Computed values

We ran r2SCAN on HSE06 geometries on the carbon–chlorine complex (C_O–Cl_O) in monoclinic zirconia in #14 (charge -2, spin 1/2, on the O site with 4 Zr at a mean 2.21 Å and the O site with 3 Zr at a mean 2.09 Å, about C1 symmetry, nucleus: C with 4 Zr at 2.13 to 2.21 Å, part of the defect, 4.83 Å from the atom with the most spin) (remark: in a test radical the isotropic part was over 25% off the all-electron value) and found that its isotropic ¹³C hyperfine coupling a is -0.21 MHz and its axial ¹³C hyperfine coupling b (A∥ = a + 2b) is -0.08 MHz.
We ran a mean-field microkinetic model on RPBE//rev-vdW-DF2 (worse than guessing on published processes) on thermal ALD of Mo2N on Mo/N-terminated β-Mo2N(001) from MoO2Cl2, then (CH3)2NNH2 (doses: 10 Pa for 2 s then 100 Pa for 10 s, with 5 s purges) (remark: this model missed its lab check; the model lacks some of a nitride's states, so a lack of growth may be false; saturation is unsure, as dense layers rebuild the surface; no growth of Mo2N; that may be false, as this functional puts deposition too far uphill; not yet steady) and found that its net Mo growth per cycle (400 °C) is -0.015 atoms/nm² and its net N growth per cycle (400 °C) is -0.0076 atoms/nm².
We ran r2SCAN on r2SCAN+rVV10 geometries on a surface N atom (bonded to 3 Si; 0.4 Å below the adsorbate-free surface's top heavy atom) beside reacted CHF3 (split into CHF (on N) and 2 × F (on Si)) on bare β-Si3N4(0001) (coverage 0.67 per nm²) (remark: the surface is metastable, as it has a lower form; other products may be lower) and found that its Bader charge of N (ground state) is -2.17 e and its Bader charge of N (with the core hole, counting its charge) is -1.67 e.
We ran RPBE on a single Ir adatom at a B-type step on Ir(111) with 50% Sn in the edge row, at every other site (remark: the same calculation in r2SCAN+rVV10 missed its lab check on barriers; the adatom is metastable, as it's lower once it enters or rearranges the surface; the added element's arrangement is assumed) and found that its barrier for descending the step by exchange, from its upper edge is 0.392 eV and its Ehrlich-Schwoebel barrier by exchange (descent saddle less terrace saddle) is 0.016 eV.
When a Zn atom (bonded to 4 O at 1.91 to 2.16 Å) (the lower in coupling of 2 such) in amorphous Ga-Zn-O with Ga:Zn = 1:5 (defect-free quenched configuration #6) is calculated with LAK on r2SCAN geometries (remark: such values missed their lab check; a learned potential made the glass), the quadrupole coupling C_Q of ⁶⁷Zn is -33.1 MHz.
When gaseous PMe2(NEtMe) (name: (ethylmethylamino)dimethylphosphine) is calculated with binary-encounter-Bethe (BEB) theory on Hartree-Fock orbitals with an ωB97M-V threshold (remark: not checked against measurements), the total electron-impact ionization cross section at 10 eV is 0.574 Å², the total electron-impact ionization cross section at 12 eV is 1.36 Å², the total electron-impact ionization cross section at 15 eV is 2.89 Å², the total electron-impact ionization cross section at 20 eV is 7.16 Å², the total electron-impact ionization cross section at 30 eV is 13.5 Å² and the total electron-impact ionization cross section at 50 eV is 18.8 Å².
We ran DD-PBE0 on HSE06 geometries on the fluorine–titanium complex (F_O–Ti_Mg) in magnesium oxide in #225 (charge 0, spin 3/2, about Cs symmetry, nucleus: Ti with 5 O at 2.22 to 2.23 Å and 1 F at 2.28 Å, part of the defect and with the most spin) (remark: transition-metal guests' couplings missed their lab check; much of the isotropic part may be the PAW potential's error; the orbital term is left out, and may be large) and found that its isotropic ⁴⁷Ti hyperfine coupling a is 19.1 MHz.
When rock-salt CaO with 2 Ba for Ca in 16 formula units (one quasi-random cell, stress-free, space group Fmmm, pseudocubic axes a ≤ b ≤ c) is calculated with PBEsol on r2SCAN+rVV10 geometries (remark: this method missed its lab check), the optical permittivity along a is 3.95, the optical permittivity along b is 3.95 and the optical permittivity along c is 3.95.
We ran r2SCAN on r2SCAN+rVV10 geometries on a C atom (bonded to O and W, and to N of the surface; C-O 1.33 Å, C-W 2.22 Å, C-surface N 1.35 Å) of intact adsorbed W(CO)6 on clean (10-10)-oriented AlN surface (coverage 1.08 × 10¹⁴ cm⁻²) (remark: at best metastable, as a reacted form is lower; a bond of the surface opens; less sure, as electrons probably drifted into a level that the hole pulls down) and found that its Bader charge of C (with the core hole, counting its charge) is 0.04 e and its adsorbate's gain of Bader electrons with the core hole (which overstates the charge transfer) is 0.93.
We ran PW6B95-D3(BJ)//ωB97X-D3(BJ) on the reactant complex of the gas-phase abstraction Si(OCH3)4 + Cl → Si(OCH2)(OCH3)3 + HCl (doublet) (remark: not checked against measurements) and found that its enthalpy at 298 K relative to the separated reactants is -32.7 kJ/mol.
When Au interstitial in a-InGaZnO4 (+1 charge state, Fermi level at the middle of the gap, averaged over supercells using the most stable site in each) is calculated with r2SCAN+rVV10 on r2SCAN geometries (remark: not checked against measurements; a learned potential made the glass), the solution energy (against bulk Au) is 0.23 eV and the solution energy (against a free Au atom) is -3.59 eV.
We ran HSE06 on the calcium–vacancy complex (Ca_Ga–V_O) in β-gallium oxide in #12 (charge +3, spin 1, on the Ga site with 4 O at a mean 1.84 Å and the O site with 3 Ga at a mean 1.91 Å, about C1 symmetry, nucleus: Ga with 4 O at 1.82 to 1.86 Å, 3.38 Å from the atom with the most spin) (remark: the isotropic part lacks core polarization) and found that its principal ⁶⁹Ga hyperfine value (smallest in size) is -6.85 MHz, its principal ⁶⁹Ga hyperfine value (middle in size) is -7.54 MHz and its principal ⁶⁹Ga hyperfine value (largest in size) is -7.65 MHz.
When the reaction O-TaCl3(OH)* + H2O → O-TaCl2(OH)2* + HCl (co-reactant's ligand exchange; following O-H* + TaCl5 → O-TaCl4* + HCl and then O-TaCl4* + H2O → O-TaCl3(OH)* + HCl; the grafted Ta is bonded to one O and one OH of the surface) on SiO2(101) (α-cristobalite, 4.9 single silanols/nm²) (1.63 nm² surface cell) is calculated with RPBE//r2SCAN+rVV10 (remark: not checked against measurements), the reaction energy (from the separated reactants to the separated products) is -0.14 eV, the reaction energy (from the separated reactants to the separated products, at the best site found) is -0.15 eV, the reaction energy (from the separated reactants to the adsorbed products, before desorption) is 0.00 eV and the desorption energy of the gaseous product is -0.14 eV.
When initially bare rutile SnO2(110), after adsorbing 14.0 H per nm² (1.29 nm² cell) is calculated with r2SCAN+rVV10 (remark: a rebuilt layer, which a real surface needn't reach; electrons probably enter the slab's conduction band, so it's sensitive to the cell and method; sensitive to the slab's thickness), the mean Bader charge before the modification (surface O bonded to 1 H of the added atoms) is -1.24 e, the mean Bader charge after the modification (surface O bonded to 1 H of the added atoms) is -1.29 e, the mean length of the intact back bonds to Sn before the modification (surface O bonded to 1 H of the added atoms) is 2.015 Å and the mean length of the intact back bonds to Sn after the modification (surface O bonded to 1 H of the added atoms) is 2.177 Å.
We ran r2SCAN on HSE06 geometries on Br on O's site in monoclinic HfO2 in P21/c (charge 0, spin 1/2, on the O site with 3 Hf at a mean 2.08 Å, about C1 symmetry, nucleus: Hf with 6 O at 2.08 to 2.24 Å and 1 Br at 2.49 Å, with the most spin) and found that its net spin on the atom (in its Voronoi cell) is 0.330 electrons.
We ran r2SCAN on HSE06 geometries on the antimony–vacancy pair (Sb_Ge–V_Ge) in diamond-cubic germanium in #227 (at the measured lattice, charge -2, spin 1/2, about Cs symmetry, nucleus: Sb with 3 Ge at 2.64 to 2.65 Å, part of the defect, 3.37 Å from the atom with the most spin) (remark: probably depends on the cell's size; the isotropic part lacks core polarization; in a test radical the isotropic part was over 25% off the all-electron value) and found that its isotropic ¹²¹Sb hyperfine coupling a is 10.2 MHz and its axial ¹²¹Sb hyperfine coupling b (A∥ = a + 2b) is 1.77 MHz.
When one adsorbed Cu atom on an Mg(0001) substrate is calculated with r2SCAN+rVV10 (remark: the adatom is metastable, as it's lower once it enters or rearranges the surface), the distance to the nearest Mg atom (at its lowest site) is 2.53 Å, the height above the clean surface's outermost atom (at its lowest site) is 1.57 Å and the magnitude of its Hirshfeld spin moment (at its lowest site) is 0.00 μB.
We ran LAK on r2SCAN geometries on an In atom (bonded to 6 O at 2.11 to 2.43 Å) in amorphous InGaZnO_x (In/Ga/Zn molar ratio 2/3/1) (defect-free quenched configuration #8) (remark: such values missed their lab check, which had only other elements; a learned potential made the glass) and found that its quadrupole coupling C_Q of ¹¹⁵In is -187 MHz.
We ran rev-vdW-DF2//r2SCAN+rVV10 on the etch step (*NH)(*O)SiF2 + HF(g) + NH3(g) → (*NH)SiF3 + *OH + NH3(g) (HF breaking the Si-O back bond, with NH3 as the proton's relay; once the site has reacted with 1 HF) on amorphous Si2N2O surface with 1.7 NH2/nm², 3.4 OH/nm² and 3.4 NH/nm² (at the Si that loses its 1.62 Å bond, starting from F at 1.58 and 1.60 Å, O at 1.62 Å and N at 1.68 Å, 1.18 nm² surface cell) (remark: r2SCAN+rVV10 missed its lab check on barriers; a higher saddle may lie on the way; a proton is already shared or passed in the adsorbed state; its edge-sharing tetrahedra may be unusually reactive; one patch of a glass that a learned potential made; one site of one small amorphous model; the surface is metastable, as it has a lower form) and found that its activation barrier (from the adsorbed state) is 1.66 eV.
We ran B3LYP-D4/C-PCM on the first transition state in the aqueous cleavage of the Ti-O bond of Ti(OH)3-OTi(OH)3 (a cluster model of TiO2) by HO2⁻ (keeping its O-O bond) (3 further explicit waters, etchant at 1 mol/L, a path on which the metal first binds the new group; at this point: Ti-O forms) and found that its magnitude of the imaginary frequency is 55 cm-1.
When one P atom captured by the C monovacancy in titanium carbide in #225 (P coordinated by 6 Ti) is calculated with RPBE on rescaled r2SCAN geometries (remark: not checked against measurements; the lowest interstitial has a host atom off its site, which may take a high barrier to reach; in the undisturbed crystal it would dissolve less, bind to vacancies more strongly and perhaps move faster), the binding energy of interstitial P to the vacancy (positive if they attract, without zero-point energy) is 3.38 eV and the binding energy of interstitial P to the vacancy (positive if they attract, with zero-point energy from r2SCAN) is 3.37 eV.
We ran LC-ωPBE-D3(BJ)/SMD//B3LYP-D4 on the Ga-N hydrolysis step in acidic wet etching of GaN (modeled by the GaCl2(H2O)-NHGa(OH)2(H2O) cluster) with aqueous H3O⁺ (extra explicit H2O: 3, etchant: 1 mol/L, reaction type: hydrolysis) (remark: this method missed its lab check; the change with temperature is unreliable; the metal has fewer neighbors than in many solids, so may react far more easily than its film; the metal may hold too few waters; ωB97M-V's barriers on metals are below measured ones; forms with a further bridge, which can be much lower, were left out) and found that its log10 of the Eyring rate per bond in s⁻¹ (80 °C, 1 mol/L of etchant) is 0.4 and its log10 of the Eyring rate per bond in s⁻¹ (160 °C, 1 mol/L of etchant) is 0.6.
We ran RPBE on r2SCAN geometries on osmium hopping between interstitial positions in tantalum nitride (Ta4N5) in #87 (remark: not checked against measurements) and found that its migration barrier (along [001]) is 3.61 eV, its upper bound on the migration barrier (in all three dimensions) is 3.94 eV and its solution energy at the highest saddle (against bulk Os) is 8.57 eV.
We ran PBEsol on HSE06 geometries on the germanium–vacancy pair (Ge_C–V_C) in diamond (carbon) (charge 0, spin 1, about D3d symmetry, nucleus: Ge with 6 C at 2.02 to 2.03 Å, part of the defect, 2.02 Å from the atom with the most spin) (remark: the isotropic part lacks core polarization) and found that its isotropic ⁷³Ge hyperfine coupling a is 26.6 MHz and its axial ⁷³Ge hyperfine coupling b (A∥ = a + 2b) is -0.57 MHz.
When the recoil ejection of F from the surface of clean Al(100) surface after addition of 0.8 F/nm² (5.873 eV F recoil perpendicular to and away from the surface, outermost site, 2 F–Al surface bonds, cell area 1.27 nm², 0 K, one run) is calculated with r2SCAN molecular dynamics (remark: the fragment may still share charge with the slab where its flight was stopped), the rise of the F (at 7.15 fs) is 0.54 Å, the rise of the F (at 15.15 fs) is 1.07 Å, the rise of the F (at 22.84 fs) is 1.51 Å, the rise of the F (at 33.65 fs) is 2.05 Å, the rise of the F (at 46.44 fs) is 2.58 Å and the rise of the F (at 58.4 fs) is 3.03 Å.
When near-interface H interstitial in Si3N4/Si(111) (0.3 Å into the Si from interface 1, bonded to 1 N at charge +1, bonded to 1 Si at charge -1, Fermi level at the VBM of Si, against H2 molecules) is calculated with HSE06 (remark: one site in one model; not checked against measurements), the formation energy (charge 0) is 0.98 eV and the formation energy (charge -1) is 2.30 eV.
We ran r2SCAN+rVV10 on an N atom (bonded to 3 H, and to Ti of the surface) of intact adsorbed NH3 on hydroxylated anatase TiO2(001) surface (4.7 terminal OH/nm²) (coverage 0.78 × 10¹⁴ cm⁻²) (remark: the real surface's full reconstruction is left out; at best metastable, as a reacted form is lower) and found that its shortest bond length N-H is 1.01 Å, its longest bond length N-H is 1.02 Å, its bond length N-Ti (to the surface) is 2.27 Å and its height above the adsorbate-free surface's top heavy atom is 0.5 Å.
We ran rev-vdW-DF2 on solid Cr(C7H5N)2 (C7H5N has SMILES N#Cc1ccccc1) (molecular crystal, space group P21/c, 4 formula units per primitive cell) (remark: this method missed its lab check on differences between like compounds; probably too high, as the crystal has no thermal expansion or disorder) and found that its sublimation entropy at 298 K and 1 bar is 219 J/(mol K).
We ran PBEsol ΔSCF on r2SCAN+rVV10 geometries on an N atom (in a molecule with no bond to the surface; bonded to 2 C and Si) of intact adsorbed trimethyl(pyrrolidino)silane on Ru(0001), with a full layer of H in fcc hollows (coverage 0.99 per nm²) (remark: not checked against measurements; the hole is probably overscreened in this small cell) and found that its core-level N 1s binding-energy shift (relative to N bonded to 2 C and Si in gaseous SiMe3(NC4H8), after adding the adsorbate-free surface's work function) is -0.78 eV.
When the band of the Hf-Cl stretch of Cl bonded to Hf (one mode per cell) at the reacting site after the step HfCl4 → HfCl3* + Cl* on InP(110), clean surface (1.5 nm² supercell) is calculated with r2SCAN+rVV10 (remark: not checked against measurements; noisy force constants; the product may have lower forms), the infrared intensity (per cell, field normal to the surface) is 27 km/mol.
We ran r2SCAN+rVV10 on one adsorbed H atom on an Os(0001) substrate and found that its distance to the nearest Os atom (at the easiest hop's saddle) is 1.84 Å, its height above the clean surface's outermost atom (at the easiest hop's saddle) is 1.22 Å, its Bader charge (at the easiest hop's saddle) is -0.23 e and its magnitude of its Hirshfeld spin moment (at the easiest hop's saddle) is 0.00 μB.
We ran PBEsol on boundary diffusion of the substitutional-S/Ru-site-vacancy pair along the Σ3 (112) symmetric tilt boundary with [1-10] tilt axis in CsCl-type RuAl (remark: not checked against measurements; the defect's lowest form includes an antisite, and might come apart; a path might leave an antisite behind) and found that its migration barrier (along [1-10]) is 2.39 eV, its migration barrier (along [11-1]) is 2.72 eV, its migration barrier in the easiest direction minus the bulk's is 0.33 eV and its migration barrier in the easiest direction minus the bulk's, plus the segregation energy is -0.38 eV.